First-principles data

Task: estimate the r2SCAN result for Sr replacing Ca in ordered Ba0.5Ca0.5FeO3 [P4/mmm] (substitution level 1/4).
Answer: unit-cell edge length a 3.863 Å, unit cell dimension c 7.693 Å, mean dopant–neighbour distance over the 12 closest atoms 2.697 Å and lattice volume change on a per-atom basis 0.733 %

Q: What does optB88-vdW give for a sheet of HfZrTi2S8?
A: The electron affinity χ is 5.8 eV.

Q: What does PBEsol give for Y3In3ZrTe8 [R-3m]?
A: The formation energy from the elements is -0.9 eV/atom.

Task: estimate the AM05 result for Sb replacing Ni in In3Ni2 [P-3m1] (substitution level 1/12) (remark: doubtful: it includes the strain energy of another functional's geometry).
Answer: substitutional energy 2.3 eV